Task: estimate the PBEsol+SOC result for La1 Si6 Y2 (space group R-3m).
Answer: density of states within about 0.2 eV of the Fermi level 0.627 states/eV per atom

Q: What does r2SCAN+SOC give for TiMo2SiC4 (space group P3m1)?
A: The density of states within about 0.2 eV of the Fermi level is 0.225 states/eV per atom.

Task: estimate the LDA result for Ag2 Pd1 Pt5 (space group Immm) (uniaxial [001] strain of -0.8%).
Answer: density of states within about 0.2 eV of the Fermi level 0.989 states/eV per atom

Q: What does GAM give for Al1 Cu6 Rh1 (space group P4/mmm) (remark: doubtful)?
A: The density of states within about 0.2 eV of the Fermi level is 0.299 states/eV per atom.